First-principles data

- rhenium (Re) (space group P6₃/mmc), isolated 0.45 nm thick (0001) slab, 2-monolayer film, J ∥ [112̄0], 300 K: PBEsol + non-self-consistent spin-orbit coupling on rescaled r2SCAN geometries (remark: not checked against measurements) Sharvin conductance per unit width with E_F shifted by -0.2 eV 7.24 G₀/nm, Sharvin conductance per unit width with E_F shifted by -0.1 eV 7.05 G₀/nm, Sharvin conductance per unit width with E_F shifted by +0.1 eV 8.73 G₀/nm, Sharvin conductance per unit width with E_F shifted by +0.2 eV 8.01 G₀/nm
- osmium monosilicide (OsSi) (space group Pm3̄m), isolated 0.73 nm thick (100) slab, conduction along [010] at 300 K, 5 layers of atoms, each face ending in silicon: PBEsol on rescaled r2SCAN geometries (remark: not checked against measurements; a lower magnetic state may have been missed; functionals differ widely on its moments) Sharvin conductance per unit width with E_F shifted by -0.2 eV 10.1 G₀/nm, Sharvin conductance per unit width with E_F shifted by -0.1 eV 10.2 G₀/nm, Sharvin conductance per unit width with E_F shifted by +0.1 eV 7.72 G₀/nm, Sharvin conductance per unit width with E_F shifted by +0.2 eV 8.10 G₀/nm
- Pt2Al3 (space group P-3m1), free-standing 0.52 nm thick (0001) film, 5 atomic layers, both faces Al-terminated and cut 0.97 Å above the next Pt layer, 300 K, current along [11-20]: RPBE on rescaled r2SCAN geometries (remark: not checked against measurements) Sharvin conductance per unit width with E_F shifted by -0.2 eV 4.20 G₀/nm, Sharvin conductance per unit width with E_F shifted by -0.1 eV 5.06 G₀/nm, Sharvin conductance per unit width with E_F shifted by +0.1 eV 3.36 G₀/nm, Sharvin conductance per unit width with E_F shifted by +0.2 eV 2.63 G₀/nm
- Al3Ti (space group I4/mmm), free-standing 0.91 nm thick (112) film, D022 structure, 4 atomic layers, 300 K, current along [11-1]: r2SCAN (remark: not checked against measurements; magnetic here, unlike the bulk, perhaps spuriously; functionals differ widely on its moments) ballistic Landauer conductance per width 4.38 G₀/nm, area-specific ballistic conductance G_bal/A 0.371 ×10¹⁵ S/m², specific ballistic conductance (G/A) divided by its bulk value 0.719, fraction of bulk conductivity at the same constant scattering time 0.464, percentage of ballistic conductance carried by majority-spin electrons 45 %
- TiSi2 (space group Cmcm), free-standing 1.78 nm thick (001) film, 10 atomic layers, 300 K, current along [1-10]: PBEsol on rescaled r2SCAN geometries (remark: not checked against measurements) ballistic Landauer conductance per width 3.01 G₀/nm, area-specific ballistic conductance G_bal/A 0.132 ×10¹⁵ S/m², specific ballistic conductance (G/A) divided by its bulk value 0.524, fraction of bulk conductivity at the same constant scattering time 0.336
- AuAl2 (space group Fm-3m), free-standing 2.34 nm thick (110) film, 11 atomic layers, 300 K, current along [1-10]: PBEsol + non-self-consistent spin-orbit coupling on rescaled r2SCAN geometries (remark: not checked against measurements) Sharvin conductance per unit width with E_F shifted by -0.2 eV 19.0 G₀/nm, Sharvin conductance per unit width with E_F shifted by -0.1 eV 18.4 G₀/nm, Sharvin conductance per unit width with E_F shifted by +0.1 eV 17.3 G₀/nm, Sharvin conductance per unit width with E_F shifted by +0.2 eV 16.9 G₀/nm
- TaC (space group Fm-3m), free-standing 0.89 nm thick (100) film, 4 atomic layers, 300 K, current along [001]: PBEsol on rescaled r2SCAN geometries (remark: not checked against measurements) ballistic Landauer conductance per width 10.5 G₀/nm, area-specific ballistic conductance G_bal/A 0.916 ×10¹⁵ S/m², specific ballistic conductance (G/A) divided by its bulk value 0.963, fraction of bulk conductivity at the same constant scattering time 0.817
- Ru (space group P63/mmc), free-standing 1.17 nm thick (10-10) film, 10 atomic layers, both faces Ru-terminated and cut 0.78 Å above the next layer, with 8.7 Cl atoms/nm² adsorbed in an ordered layer on the top face, 300 K, current along [1-210]: r2SCAN (remark: not checked against measurements; magnetic here, unlike the bulk, perhaps spuriously; functionals differ widely on its moments; the adsorbed atoms are so close that they probably repel and overlap) Sharvin conductance per unit width with E_F shifted by -0.2 eV 19.0 G₀/nm, Sharvin conductance per unit width with E_F shifted by -0.1 eV 18.5 G₀/nm, Sharvin conductance per unit width with E_F shifted by +0.1 eV 19.8 G₀/nm, Sharvin conductance per unit width with E_F shifted by +0.2 eV 19.8 G₀/nm
- zirconium disilicide (ZrSi₂) (space group Cmcm), isolated 0.99 nm thick (010) slab, [001] transport at 300 K, 6 atomic layers, two Si-terminated surfaces with an as-cut outer Si–Zr interlayer distance of 2.14 Å: RPBE on rescaled r2SCAN geometries (remark: not checked against measurements) Sharvin conductance per unit width with E_F shifted by -0.2 eV 10.3 G₀/nm, Sharvin conductance per unit width with E_F shifted by -0.1 eV 11.2 G₀/nm, Sharvin conductance per unit width with E_F shifted by +0.1 eV 9.14 G₀/nm, Sharvin conductance per unit width with E_F shifted by +0.2 eV 7.81 G₀/nm
- osmium (Os) (space group P6₃/mmc), isolated 0.65 nm thick (0001) slab, slab of 3 atomic layers, ordered Cl adlayer (7.7 atoms/nm²) on the top surface, 300 K, transport along [11̄00]: RPBE on rescaled r2SCAN geometries (remark: not checked against measurements; the adsorbed atoms are so close that they probably repel and overlap) ballistic Landauer conductance per width 10.2 G₀/nm, area-specific ballistic conductance G_bal/A 1.21 ×10¹⁵ S/m², specific ballistic conductance (G/A) divided by its bulk value 1.08, fraction of bulk conductivity at the same constant scattering time 0.902, fraction of the adsorbate-free film's ballistic conductance along the same lattice direction 0.837
- WC (space group P-6m2), free-standing 1.28 nm thick (0001) film, 9 atomic layers, both faces W-terminated, with 6.8 F atoms/nm² adsorbed in an ordered layer on the top face, 300 K, current along [1-100]: r2SCAN (remark: not checked against measurements) Sharvin conductance per unit width with E_F shifted by -0.2 eV 5.39 G₀/nm, Sharvin conductance per unit width with E_F shifted by -0.1 eV 5.29 G₀/nm, Sharvin conductance per unit width with E_F shifted by +0.1 eV 5.88 G₀/nm, Sharvin conductance per unit width with E_F shifted by +0.2 eV 5.97 G₀/nm
- ditantalum silicide (Ta₂Si) (space group I4/mcm), isolated 0.41 nm thick (100) slab, conduction along [001] at 300 K, 4 layers of atoms, each face ending in silicon: r2SCAN (remark: not checked against measurements) ballistic Landauer conductance per width 4.54 G₀/nm, area-specific ballistic conductance G_bal/A 0.856 ×10¹⁵ S/m², specific ballistic conductance (G/A) divided by its bulk value 1.65, fraction of bulk conductivity at the same constant scattering time 1.83
- Cu₃Al (space group Pmmn), isolated 0.42 nm thick (100) slab, 2-layer slab (a shorter than b), T = 300 K, transport along [001]: PBEsol on rescaled r2SCAN geometries (remark: not checked against measurements) ballistic Landauer conductance per width 6.36 G₀/nm, area-specific ballistic conductance G_bal/A 1.18 ×10¹⁵ S/m², specific ballistic conductance (G/A) divided by its bulk value 1.23, fraction of bulk conductivity at the same constant scattering time 1.21
- Ni2Al3 (space group P-3m1), free-standing 2.84 nm thick (10-10) film, 25 atomic layers, both faces Al-terminated, 300 K, current along [0001]: PBEsol on rescaled r2SCAN geometries (remark: not checked against measurements) Sharvin conductance per unit width with E_F shifted by -0.2 eV 14.9 G₀/nm, Sharvin conductance per unit width with E_F shifted by -0.1 eV 13.6 G₀/nm, Sharvin conductance per unit width with E_F shifted by +0.1 eV 13.6 G₀/nm, Sharvin conductance per unit width with E_F shifted by +0.2 eV 14.5 G₀/nm
- platinum (Pt) (space group Fm3̄m), isolated 0.68 nm thick (111) slab, slab of 3 atomic layers, ordered N adlayer (7.5 atoms/nm²) on the top surface, 300 K, transport along [12̄1]: PBEsol (remark: not checked against measurements; the adsorbed layer is unstable against desorbing as molecules) ballistic Landauer conductance per width 9.11 G₀/nm, area-specific ballistic conductance G_bal/A 1.04 ×10¹⁵ S/m², specific ballistic conductance (G/A) divided by its bulk value 0.481, fraction of bulk conductivity at the same constant scattering time 0.322, fraction of the adsorbate-free film's ballistic conductance along the same lattice direction 0.576
- iridium (Ir) (space group Fm3̄m), isolated 3.11 nm thick (111) slab, slab of 14 atomic layers, ordered N adlayer (7.8 atoms/nm²) on the top surface, 300 K, transport along [12̄1]: r2SCAN (remark: not checked against measurements; the adsorbed layer is unstable against desorbing as molecules) Sharvin conductance per unit width with E_F shifted by -0.2 eV 60.0 G₀/nm, Sharvin conductance per unit width with E_F shifted by -0.1 eV 60.9 G₀/nm, Sharvin conductance per unit width with E_F shifted by +0.1 eV 59.8 G₀/nm, Sharvin conductance per unit width with E_F shifted by +0.2 eV 58.6 G₀/nm
- palladium monosilicide (PdSi) (space group Pnma), isolated 1.12 nm thick (100) slab, [001] transport at 300 K, 16 atomic layers, two Si-terminated surfaces with an as-cut outer Si–Pd interlayer distance of 0.97 Å: PBEsol on rescaled r2SCAN geometries (remark: not checked against measurements) Sharvin conductance per unit width with E_F shifted by -0.2 eV 3.63 G₀/nm, Sharvin conductance per unit width with E_F shifted by -0.1 eV 4.48 G₀/nm, Sharvin conductance per unit width with E_F shifted by +0.1 eV 6.25 G₀/nm, Sharvin conductance per unit width with E_F shifted by +0.2 eV 6.67 G₀/nm
- copper dialuminide (CuAl₂) (space group I4/mcm), isolated 0.8 nm thick (100) slab, 8 atomic layers, Al termination on both faces, as-cut d_12 = 1.09 Å to the subsurface Al layer, ordered N overlayer on the top face, coverage 3.5 atoms nm⁻², T = 300 K, I ∥ [001]: PBEsol on rescaled r2SCAN geometries (remark: not checked against measurements; partly reconstructed from the ideal cut) ballistic Landauer conductance per width 5.35 G₀/nm, area-specific ballistic conductance G_bal/A 0.518 ×10¹⁵ S/m², specific ballistic conductance (G/A) divided by its bulk value 0.453, fraction of bulk conductivity at the same constant scattering time 0.229, fraction of the adsorbate-free film's ballistic conductance along the same lattice direction 0.639
- copper (Cu) (space group Fm3̄m), isolated 1.14 nm thick (110) slab, slab of 9 atomic layers, ordered N adlayer (5.5 atoms/nm²) on the top surface, 300 K, transport along [11̄0]: RPBE on rescaled r2SCAN geometries (remark: not checked against measurements) ballistic Landauer conductance per width 9.22 G₀/nm, area-specific ballistic conductance G_bal/A 0.611 ×10¹⁵ S/m², specific ballistic conductance (G/A) divided by its bulk value 0.547, fraction of bulk conductivity at the same constant scattering time 0.275, fraction of the adsorbate-free film's ballistic conductance along the same lattice direction 0.535
- Nb (space group Im-3m), free-standing 0.7 nm thick (110) film, 3 atomic layers, with 6.4 H atoms/nm² adsorbed in an ordered layer on the top face, 300 K, current along [001]: PBEsol on rescaled r2SCAN geometries (remark: not checked against measurements) Sharvin conductance per unit width with E_F shifted by -0.2 eV 13.3 G₀/nm, Sharvin conductance per unit width with E_F shifted by -0.1 eV 13.6 G₀/nm, Sharvin conductance per unit width with E_F shifted by +0.1 eV 12.0 G₀/nm, Sharvin conductance per unit width with E_F shifted by +0.2 eV 11.8 G₀/nm
- hafnium nitride (HfN) (space group Fm3̄m), isolated 0.64 nm thick (110) slab, 4-monolayer film, J ∥ [001], 300 K: RPBE on rescaled r2SCAN geometries (remark: not checked against measurements; functionals differ widely on its moments; another spin state competes) Sharvin conductance per unit width with E_F shifted by -0.2 eV 5.69 G₀/nm, Sharvin conductance per unit width with E_F shifted by -0.1 eV 5.90 G₀/nm, Sharvin conductance per unit width with E_F shifted by +0.1 eV 6.38 G₀/nm, Sharvin conductance per unit width with E_F shifted by +0.2 eV 6.70 G₀/nm
- ScAl (space group Pm3̄m), isolated 1.07 nm thick (111) slab, conduction along [12̄1] at 300 K, 11 layers of atoms, each face ending in aluminum: r2SCAN (remark: not checked against measurements) ballistic Landauer conductance per width 4.76 G₀/nm, area-specific ballistic conductance G_bal/A 0.344 ×10¹⁵ S/m², specific ballistic conductance (G/A) divided by its bulk value 0.900, fraction of bulk conductivity at the same constant scattering time 0.515
- diplatinum silicide (Pt₂Si) (space group I4/mmm), isolated 0.33 nm thick (101) slab, [11̄1̄] transport at 300 K, 3 atomic layers, two Pt-terminated surfaces with an as-cut outer Pt–Si interlayer distance of 0.82 Å: r2SCAN (remark: not checked against measurements) ballistic Landauer conductance per width 3.61 G₀/nm, area-specific ballistic conductance G_bal/A 0.850 ×10¹⁵ S/m², specific ballistic conductance (G/A) divided by its bulk value 1.06, fraction of bulk conductivity at the same constant scattering time 0.739
- niobium arsenide (NbAs) (space group I4₁md), isolated 0.69 nm thick (100) slab, slab of 4 atomic layers, ordered N adlayer (2.4 atoms/nm²) on the top surface, 300 K, transport along [010]: RPBE on rescaled r2SCAN geometries (remark: not checked against measurements; functionals differ widely on its moments) Sharvin conductance per unit width with E_F shifted by -0.2 eV 2.83 G₀/nm, Sharvin conductance per unit width with E_F shifted by -0.1 eV 2.91 G₀/nm, Sharvin conductance per unit width with E_F shifted by +0.1 eV 1.67 G₀/nm, Sharvin conductance per unit width with E_F shifted by +0.2 eV 1.59 G₀/nm